Ti3ReNi2 [P4/mmm], +3% uniaxial deformation along [100], cell otherwise fixed / GGA-PBEsol / lowest optical phonon at the zone centre (negative if imaginary) 94.33 cm⁻¹
Al2B3P4N [R3m] / GGA-PBEsol / lowest optical phonon at the zone centre (negative if imaginary) -101.9 cm⁻¹